Task: estimate the mBJ result for CsAgCdTe2 [I-4m2].
Answer: harmonic average of the effective mass of holes over crystal directions 0.649 mₑ and median ħω of optical transitions 5.019 eV

Q: What does RPA@r2SCAN give for monoclinic Co2Ti3Ge4 [C2/m] (remark: doubtful: it includes the strain energy of another functional's geometry)?
A: The ΔEf is -0.42 eV/atom.

Q: What does PET-OMat-S (machine-learned potential) give for Co5Ga6 [Immm] (-1% uniaxial strain along [100])?
A: The mean atomic volume is 12.7 Å³/atom.

Q: What does MACE-MPA-0 (machine-learned potential) give for hexagonal V2Rh2GaAl [P-6m2]?
A: The lowest Γ-point phonon frequency excluding acoustic modes (imaginary reported as negative) is -99.26 cm^-1.

Q: What does HSE06 give for HfCdMg2 [P4/mmm] (on the lattice of TiCdMg2)?
A: The calculated Eg is 0.00 eV.

Task: estimate the HSE06 result for Bi2WO6 [Aea2] (+1% biaxial strain in the (100) plane).
Answer: calculated lowest direct band-gap energy E_dir 3.653 eV, harmonic average of the effective mass of holes over crystal directions 6.888 mₑ, E_strain 0.987 meV/atom and average in-plane stress (tensile positive) 1.181 GPa

Q: What does MACE-MPA-0 (machine-learned potential) give for hexagonal Ti2Cd [P6_3/mmc]?
A: The second-order elastic constant C44 is 37.97 GPa, the Poisson's ratio νH in the Hill approximation is 0.294, the polycrystalline longitudinal sound velocity is 5.295 km s⁻¹, the isotropic aggregate VS is 2.861 km s⁻¹ and the Debye characteristic temperature from elastic data is 359.9 K.

Task: estimate the HSE06 result for trigonal Ba3Fe2PbO9 [P-3m1].
Answer: largest on-site spin moment 3.750 μB

Q: What does M06-HF give for triclinic C14H4S12 [P-1]?
A: The calculated Eg is 7.11 eV.

Task: estimate the PBEsol result for rhombohedral RbYIn2Br6 [R3] (+0.8% biaxial strain in the (10-10) plane).
Answer: calculated Eg 2.84 eV

Q: What does PBE0 give for tetragonal LiAgIn2Se4 [I-4] (-1% biaxial strain in the (100) plane)?
A: The calculated Eg is 2.44 eV.

Q: What does PBEsol+DMFT give for tetragonal SrPdPb3 [I4mm]?
A: The largest long-lived d-shell local moment in the paramagnetic state is 0.000 μB, the max. instantaneous d moment is 0.643 μB and the quasiparticle mass enhancement is 1.003.

Q: What does PBEsol give for tetragonal LaMnSiN [P4/nmm] (-3.6% uniaxial strain along [001])?
A: The density of states N(E) averaged over approximately EF ± 0.2 eV is 0.395 states/eV per atom, the spin polarization around the Fermi energy is 13.55 %, the largest on-site spin moment is 1.413 μB, the magnetocrystalline anisotropy energy (MAE, easy axis positive) is 0.029 meV/atom, the magnetocrystalline anisotropy constant K (K > 0 for an easy axis) is 0.312 MJ/m³ and the orbital magnetic moment μL of the most magnetic species is 0.027 μB.

Task: estimate the r²SCAN result for tetragonal Fe7Co5PtNi [P4mm] (at 20 GPa).
Answer: mean atomic volume 10.8 Å³/atom

Task: estimate the LDA result for tetragonal Y2Ni3MnGe4 [P-4m2].
Answer: total magnetic moment per atom 0.19 μB per atom

Q: What does HSE06 give for cubic BaBiN3 [Pm-3m] (on the lattice of BaBiO3)?
A: The density of states N(E) averaged over approximately EF ± 0.2 eV is 0.889 states/eV per atom, the second-order elastic constant C11 is 217.1 GPa, the second-order elastic constant C12 is 36.91 GPa and the second-order elastic constant C44 is -20.84 GPa.

Q: What does r²SCAN give for MgLaNi2Ga2 [P-3m1] (+0.8% biaxial strain in the (0001) plane)?
A: The mean atomic volume is 18.2 Å³/atom.

Q: What does LAK give for tetragonal MgGeP2 [I-42d]?
A: The ΔEf is -0.42 eV/atom.

Q: What does HSE06 give for tetragonal Ca2MgNi4Al3 [P-4m2] (on the lattice of Ca2MgPt4Al3)?
A: The density of states N(E) averaged over approximately EF ± 0.2 eV is 0.344 states/eV per atom.

Task: estimate the SevenNet-0 (machine-learned potential) result for Ba3Sr3Pb2SbGe3 [C2].
Answer: lowest Γ-point phonon frequency excluding acoustic modes (imaginary reported as negative) 35.08 cm^-1

Task: estimate the r²SCAN result for orthorhombic Nb3Ru5Ir4 [Pmmm] (on the lattice of Nb3Ru5Co4).
Answer: B0 469 GPa

Task: estimate the PET-MAD-S 1.6 (machine-learned potential) result for orthorhombic In5AlSb6 [C222].
Answer: mean atomic volume 34.0 Å³/atom

Q: What does vdW-DF-cx give for tetragonal CaGeTe2 [P4/mmm]?
A: The lowest Γ-point phonon frequency excluding acoustic modes (imaginary reported as negative) is -109.8 cm^-1.

Task: estimate the rev-vdW-DF2 result for triclinic PdO2F2 [P-1].
Answer: mean atomic volume 12.8 Å³/atom

Task: estimate the PBEsol result for monoclinic LaMnOTe2 [C2/m].
Answer: calculated Eg 0.00 eV

Q: What does LAK give for α-TeO2 [P41212] (+2% biaxial strain in the (001) plane)?
A: The electron effective mass is 0.93 mₑ.

Task: estimate the GLLB-SC result for chalcopyrite CuAlTe2 (-0.75% uniaxial strain along [001]).
Answer: harmonic average of the effective mass of holes over crystal directions 0.336 mₑ

Task: estimate the LDA (VWN) result for trigonal TaPtS3Se [P3m1].
Answer: calculated Eg 0.00 eV

Task: estimate the rev-vdW-DF2 result for Sb2S7 [P-1] (-1% biaxial strain in the (001) plane).
Answer: calculated lowest direct band-gap energy E_dir 0.842 eV

Q: What does PBEsol give for α-Fe?
A: The orbital magnetic moment μL of the most magnetic species is 0.043 μB.

Task: estimate the LDA result for cubic LiZrRhGe [F-43m].
Answer: calculated Eg 1.64 eV

Task: estimate the r²SCAN result for tetragonal MoB [I4_1/amd] (-4.5% uniaxial strain along [001], other dimensions held).
Answer: average nearest-neighbor distance ⟨dNN⟩ 2.067 Å, shortest Mo–neighbor distance in the first coordination shell 2.284 Å and longest Mo–X distance (X = first-shell neighbor) 2.381 Å